Simulation summary

## α-Al2O3 in R-3c, no. 167, Rh(Al), charge -2, spin 1, about C3 symmetry, nucleus: O with 3 Al at 1.76 to 1.88 Å and 1 Rh at 2.13 Å, 2.13 Å from the atom with the most spin, mean of 3 alike
HSE06 results
local p-channel spin population (PAW-sphere projection): 0.037 electrons

## m-HfO2, C(O)-Ta(Hf) pair, charge +2, spin 1/2, on the O site with 3 Hf at a mean 2.08 Å, about C1 symmetry, nucleus: O with 3 Hf at 2.05 to 2.10 Å, 2.8 Å from the atom with the most spin
HSE06 results
local p-channel spin population (PAW-sphere projection): 0.015 electrons